formula; case; method; remark; result
amorphous sp²-BN; one Cl2 molecule, lowest-energy interstitial site of one cell, centre 2.63 Å from the nearest pristine host atom, shortest contact with the host Cl···N 2.40 Å, static configuration; r²SCAN+rVV10; "the glass is a bond-switching model; for the intact gas, which may also react with the glass"; "Bader charge of the molecule -0.17 e; bond length in the molecule 2.048 Å; largest displacement of an atom of the glass 0.29 Å; strain energy of the glass 0.35 eV"
fluorosilicate glass (SiOF) with 7% F (modelled as Si36F8O68); one NH3 molecule, at one cell's lowest site, centred 2.32 Å from the nearest atom of the undisturbed glass, closest contact H to F 2.00 Å, at rest; r²SCAN+rVV10; the glass is a bond-switching model; "Bader charge of the molecule 0.07 e; longest bond length in the molecule 1.023 Å; largest displacement of an atom of the glass 0.54 Å; strain energy of the glass 1.34 eV"
phosphosilicate glass (PSG) with P:Si = 1:8 (Si₃₂P₄O₇₄ model); one CO2 molecule, lowest-energy interstitial site of one cell, centre 2.64 Å from the nearest pristine host atom, shortest contact with the host C···O 2.68 Å, static configuration; r²SCAN+rVV10; the glass is a bond-switching model; "Bader charge of the molecule -0.02 e; longest bond length in the molecule 1.168 Å; largest displacement of an atom of the glass 0.12 Å; strain energy of the glass 0.03 eV"
methyl-terminated OSG (SiCOH) with Me/Si ≈ 0.33 (Si₃₀C₁₀O₅₅H₃₀ cell); one CO molecule, lowest-energy interstitial site of one cell, centre 2.58 Å from the nearest pristine host atom, shortest contact with the host C···H 2.69 Å, static configuration; r²SCAN+rVV10; the glass is a bond-switching model; "Bader charge of the molecule -0.01 e; bond length in the molecule 1.138 Å; largest displacement of an atom of the glass 0.16 Å; strain energy of the glass 0.01 eV"
amorphous Si4O5N2; one N2 molecule, at one cell's bottleneck, in a ring of 7 Si, 3 N and 4 O atoms, centred 2.13 Å from the nearest atom of the undisturbed glass, closest contact N to O 2.53 Å, at the transition state; r²SCAN+rVV10; a learned potential made the glass; "Bader charge of the molecule -0.06 e; bond length in the molecule 1.115 Å; largest displacement of an atom of the glass 0.39 Å; strain energy of the glass 0.40 eV"
carbon-bridged OSG (SiCOH) with bridging CH₂:O = 1:3 (model Si₃₂C₁₆O₄₈H₃₂); one CO molecule, at one cell's bottleneck, in a ring of 12 Si, 3 C and 9 O atoms, centred 1.73 Å from the nearest atom of the undisturbed glass, closest contact C to H 2.29 Å, at the transition state; r²SCAN+rVV10; the glass is a bond-switching model; "Bader charge of the molecule -0.01 e; bond length in the molecule 1.137 Å; largest displacement of an atom of the glass 0.70 Å; strain energy of the glass 0.16 eV"
hydrogenated amorphous SiC with 42 atomic percent hydrogen (simulated as Si₄₀C₄₄H₆₀); one CO molecule, lowest-energy interstitial site of one cell, centre 2.28 Å from the nearest pristine host atom, shortest contact with the host C···H 2.24 Å, static configuration; r²SCAN+rVV10; "the glass is a bond-switching model; for the intact gas, which may also react with the glass"; "Bader charge of the molecule -0.07 e; bond length in the molecule 1.140 Å; largest displacement of an atom of the glass 0.12 Å; strain energy of the glass 0.04 eV"
hydrogenated amorphous carbon (a-C:H) with 36% H (modelled as C96H54); one N2 molecule, at one cell's lowest site, centred 2.86 Å from the nearest atom of the undisturbed glass, closest contact N to H 2.62 Å, at rest; r²SCAN+rVV10; "the glass is a bond-switching model; for the intact gas, which may also react with the glass"; "Bader charge of the molecule -0.02 e; bond length in the molecule 1.113 Å; largest displacement of an atom of the glass 0.01 Å; strain energy of the glass 0.00 eV"
Si₂₈B₆P₄O₇₅ glass (a borophosphosilicate with Si, B and P in the atomic proportions 14:3:2); one Cl2 molecule, at the limiting constriction of one cell, ringed by 11 Si, 2 B, 1 P and 14 O atoms, centre 1.82 Å from the nearest atom of the unperturbed matrix, nearest contact Cl–O at 2.68 Å, in the transition state; r²SCAN+rVV10; the glass is a bond-switching model; "Bader charge of the molecule 0.01 e; bond length in the molecule 1.962 Å; largest displacement of an atom of the glass 1.01 Å; strain energy of the glass 0.78 eV"
SiO₂ (amorphous, densified); one NO molecule, lowest-energy interstitial site of one cell, centre 2.82 Å from the nearest pristine host atom, shortest contact with the host N···O 2.65 Å, static configuration; r²SCAN+rVV10; "the glass is a bond-switching model; the search can miss sites where the gas takes an electron or reacts"; "Bader charge of the molecule -0.04 e; share of the free molecule's spin that stays on it 0.97; bond length in the molecule 1.165 Å; largest displacement of an atom of the glass 0.11 Å; strain energy of the glass 0.04 eV"
hydrogenated amorphous silicon carbon nitride (SiCN:H) with 21 at.% H (model composition Si₄₆N₃₂C₂₆H₂₈); one H2O molecule, at one cell's bottleneck, in a ring of 4 Si, 3 C and 1 N atoms, centred 1.4 Å from the nearest atom of the undisturbed glass, closest contact H to C 1.51 Å, at the transition state; r²SCAN+rVV10; "the glass is a bond-switching model; for the intact gas, which may also react with the glass; a lower path may be missing"; "Bader charge of the molecule -0.21 e; longest bond length in the molecule 1.027 Å; largest displacement of an atom of the glass 0.90 Å; strain energy of the glass 2.71 eV"
a-SiO₂ (1 OH per 6 Si, Si₃₆O₇₅H₆ supercell); one CH4 molecule, lowest-energy interstitial site of one cell, centre 3.13 Å from the nearest pristine host atom, shortest contact with the host H···O 2.43 Å, static configuration; r²SCAN+rVV10; the glass is a bond-switching model; "Bader charge of the molecule 0.01 e; longest bond length in the molecule 1.091 Å; largest displacement of an atom of the glass 0.12 Å; strain energy of the glass 0.03 eV"